DFT results

When Pt8CuAg3 in P-4m2 is calculated with MACE-MPA-0 (machine-learned potential), the energy of formation is 0.08 eV/atom. When Y4Bi3PS4 in I-42m is calculated with HSE, the energy of formation is -1.49 eV/atom. We ran MACE-MPA-0 (machine-learned potential) on a two-dimensional crystal of ZrSnS3Se in Cm (1L nanosheet) (remark: doubtful: it includes the strain energy of another functional's geometry) and found that its energy of formation is -0.87 eV/atom. When Sc7Co2Se2 in Imm2 is calculated with DFT-LDA (remark: doubtful: it includes the strain energy of another functional's geometry), the energy of formation is -0.83 eV/atom. We ran HSE on TaSn2 in P6222 (remark: doubtful: it includes the strain energy of another functional's geometry) and found that its energy of formation is 0.06 eV/atom. We ran GGA-PBEsol on LaAgSb2 in P4/nmm and found that its energy of formation is -0.78 eV/atom. When Ag4SiGeTe6 in Cm is calculated with PET-OMat-S (machine-learned potential), the energy of formation is -0.09 eV/atom. When Ca2ScTaO6 in Fm-3m is calculated with rSCAN, the energy of formation is -3.37 eV/atom. We ran r²SCAN-L on CaRh2GaGe in P4/nmm (remark: doubtful: it includes the strain energy of another functional's geometry) and found that its energy of formation is -0.76 eV/atom. We ran r²SCAN+rVV10 on PbCdBr2I2 in C2/m (remark: doubtful: it includes the strain energy of another functional's geometry) and found that its energy of formation is -1.10 eV/atom. When In4Se3S in P2/m is calculated with r²SCAN+D3(BJ), the energy of formation is -0.69 eV/atom. When Sn3GeRuP4 in P1 is calculated with PET-OMat-S (machine-learned potential), the energy of formation is -0.14 eV/atom. We ran HSE on Lu4Hf3O12 in P-1 and found that its energy of formation is -3.69 eV/atom. We ran r²SCAN+SOC on Fr2ScAgCl6 in Fm-3m (remark: doubtful: it includes the strain energy of another functional's geometry) and found that its energy of formation is -2.08 eV/atom. When AuCu4 in I4/m is calculated with r²SCAN-L (remark: doubtful: it includes the strain energy of another functional's geometry), the energy of formation is 0.00 eV/atom. When Ta6NbCo6 in R-3m is calculated with HSE (remark: doubtful: it includes the strain energy of another functional's geometry), the energy of formation is 0.08 eV/atom.